tetragonal CuLiH2 (110) surface [I-42d, #122], 4.5 Å thick film
functional: PBE+D3(BJ)
ionization energy: 4.2 eV

monoclinic ordered MoS0.5Se1.5 [P2/m, #10], two-dimensional crystal, 1 monolayer
functional: PBE+D3(BJ)
remark: doubtful
ionization energy: 5.6 eV

Ge (111) surface, 13.1 Å film with H-terminated surfaces
functional: GGA-PBE
ionization energy: 4.3 eV

tetragonal WBaO4 (110) surface [I41/amd, #141], 11.3 Å thick film
functional: HSE06@PBE
ionization energy: 8.2 eV

rhombohedral ZrHf2S6 [R-3, #148], two-dimensional crystal, 1 monolayer
functional: optB88-vdW
ionization energy: 6.8 eV

PbBi2Te4 [R3m], sheet, 1 layer
functional: HSE06
remark: doubtful: the step to a band edge, which was taken from another method's bands, may not hold here
ionization energy: 5.7 eV

hexagonal GaTe [P63/mmc], sheet, 1 layer
functional: LDA
ionization energy: 5.5 eV
experiment: GaTe (C2/m): ionisation energy 4.95 eV

orthorhombic InBr (010) surface [Cmcm, #63], 12.1 Å thick film
functional: HSE06
ionization energy: 4.4 eV

GaSb (110) surface, 10.8 Å thick film
functional: HSE06
ionization energy: 4.9 eV
experiment: ionisation energy 4.76 eV (single crystal, (110) face, photoelectric threshold)

tetragonal CuBiSeO (100) surface [P4/nmm, #129], 7.9 Å thick film
functional: r²SCAN
ionization energy: 4.4 eV

AgAlSSe [Cc], (010) surface, 8.3 Å film
functional: HSE03
ionization energy: 6.3 eV

trigonal ordered In0.5Ga0.25Al0.25N (11-20) surface [P3m1, #156], 8.4 Å thick film
functional: HSE06@PBE
ionization energy: 6.1 eV

GaAl2As3 [I-4m2], (100) surface, 6.0 Å film
functional: LDA
ionization energy: 5.3 eV

trigonal Ga3AsSb2 (11-20) surface [P3m1, #156], 4.2 Å thick film
functional: GGA-PBEsol
ionization energy: 5.0 eV

BC8 Si (110) surface, 9.3 Å film with H-terminated surfaces
functional: GGA-PBEsol
ionization energy: 4.5 eV

rhombohedral CdPbTe2 (11-20) surface [R-3m, #166], 6.7 Å thick film
functional: r2SCAN+rVV10
ionization energy: 4.8 eV